AMSET (on r2SCAN's bands) run on CuP4S3Br [P-1] finished: μ_n in the cell = 3.9 cm2/V·s, μ_h in the photovoltaic cell = 9.3 cm2/V·s
AMSET (on r2SCAN's bands) run on chalcopyrite AlAgTe2, light: 520, lifetime: 1, gap: HSE06, bands: semilocal, shift: 0.34 (remark: with an input set by hand) finished: μ_n in the cell = 608.6 cm2/V·s, μ_h in the photovoltaic cell = 89.6 cm2/V·s
AMSET (on r2SCAN's bands) run on MgCu2GeTe4 [I-42m, no. 121] finished: μ_n in the cell = 583.5 cm2/V·s, μ_h in the photovoltaic cell = 329.2 cm2/V·s
AMSET (on r2SCAN's bands) run on AgMgGaSe3 [C2221], light: 520, lifetime: 1, gap: HSE06, bands: semilocal finished: μ_n in the cell = 367.3 cm2/V·s, μ_h in the photovoltaic cell = 13.6 cm2/V·s
AMSET (on r2SCAN's bands) run on InAuSe2 [Fdd2, no. 43], light: 520, lifetime: 1, gap: HSE06, bands: semilocal finished: μ_n in the cell = 94.8 cm2/V·s, μ_h in the photovoltaic cell = 3.6 cm2/V·s
AMSET (on r2SCAN's bands) run on KCu2NbS4 [Ama2], light: 520, lifetime: 1, gap: HSE06, bands: semilocal, shift: -0.53 (remark: with an input set by hand) finished: μ_n in the cell = 1.9 cm2/V·s, μ_h in the photovoltaic cell = 3.5 cm2/V·s
AMSET (on r2SCAN's bands) run on InYTe3 [Cmc2_1, no. 36] finished: μ_n in the cell = 63.8 cm2/V·s, μ_h in the photovoltaic cell = 68.4 cm2/V·s
AMSET (on r2SCAN's bands) run on Ruddlesden-Popper Al2Sm2SrO7 finished: μ_n in the cell = 43.1 cm2/V·s, μ_h in the photovoltaic cell = 13.3 cm2/V·s
AMSET (on r2SCAN's bands) run on chalcopyrite CdSiAs2, light: sun, lifetime: 1, gap: HSE06, bands: semilocal finished: μ_n in the cell = 2395.7 cm2/V·s, μ_h in the photovoltaic cell = 368.0 cm2/V·s
AMSET (on r2SCAN's bands) run on SnCdAg2Te3S [P1, no. 1], light: lamp, lifetime: 1, gap: HSE06, bands: semilocal finished: μ_n in the cell = 1185.3 cm2/V·s, μ_h in the photovoltaic cell = 75.8 cm2/V·s
AMSET (on r2SCAN's bands) run on ScEr3S6 [P2_1/m, no. 11] finished: μ_n in the cell = 20.7 cm2/V·s, μ_h in the photovoltaic cell = 26.7 cm2/V·s
AMSET (on r2SCAN's bands) run on GaInCu2S4 [I-4, no. 82], light: lamp, lifetime: 1, gap: HSE06, bands: semilocal finished: μ_n in the cell = 710.1 cm2/V·s, μ_h in the photovoltaic cell = 31.1 cm2/V·s
AMSET (on r2SCAN's bands) run on Bi6TiO16P2 [C2, no. 5] finished: μ_n in the cell = 2.4 cm2/V·s, μ_h in the photovoltaic cell = 1.0 cm2/V·s
AMSET (on r2SCAN's bands) run on BiNa3O3 [I-43m, no. 217] finished: μ_n in the cell = 2.0 cm2/V·s, μ_h in the photovoltaic cell = 0.6 cm2/V·s
AMSET (on r2SCAN's bands) run on BeCd4Te5 [I-4, no. 82], light: lamp, lifetime: 1, gap: G0W0, bands: semilocal finished: μ_n in the cell = 451.9 cm2/V·s, μ_h in the photovoltaic cell = 50.7 cm2/V·s
AMSET (on r2SCAN's bands) run on SnP2S6 [R3, no. 146] finished: μ_n in the cell = 46.5 cm2/V·s, μ_h in the photovoltaic cell = 14.8 cm2/V·s
AMSET (on r2SCAN's bands) run on Cd3Te2S [P3m1, no. 156] finished: μ_n in the cell = 474.7 cm2/V·s, μ_h in the photovoltaic cell = 92.6 cm2/V·s
AMSET (on r2SCAN's bands) run on PbLiCl3 [Cmcm, no. 63], light: lamp, lifetime: 1, gap: HSE06, bands: semilocal finished: μ_n in the cell = 4.1 cm2/V·s, μ_h in the photovoltaic cell = 1.1 cm2/V·s
AMSET (on r2SCAN's bands) run on ZnBaOSe [Cmcm, no. 63], light: lamp, lifetime: 1, gap: HSE06, bands: semilocal finished: μ_n in the cell = 35.2 cm2/V·s, μ_h in the photovoltaic cell = 14.2 cm2/V·s
AMSET (on r2SCAN's bands) run on TeBrCl [P2_1/c, no. 14], light: 520, lifetime: 1, gap: HSE06, bands: semilocal finished: μ_n in the cell = 9.6 cm2/V·s, μ_h in the photovoltaic cell = 1.6 cm2/V·s
AMSET (on r2SCAN's bands) run on anti-Ruddlesden–Popper Ca4As2O [I4/mmm, no. 139], light: lamp, lifetime: 1, gap: HSE06, bands: semilocal, shift: -0.13 (remark: with an input set by hand) finished: μ_n in the cell = 62.3 cm2/V·s, μ_h in the photovoltaic cell = 21.3 cm2/V·s
AMSET (on r2SCAN's bands) run on Te2Se [P6_3mc, no. 186] finished: μ_n in the cell = 214.7 cm2/V·s, μ_h in the photovoltaic cell = 76.1 cm2/V·s
AMSET (on r2SCAN's bands) run on AlIn3N4 [Cm, no. 8] finished: μ_n in the cell = 2119.6 cm2/V·s, μ_h in the photovoltaic cell = 72.0 cm2/V·s
AMSET (on r2SCAN's bands) run on Cd2Si2AsP3 [C2, no. 5] finished: μ_n in the cell = 278.6 cm2/V·s, μ_h in the photovoltaic cell = 282.7 cm2/V·s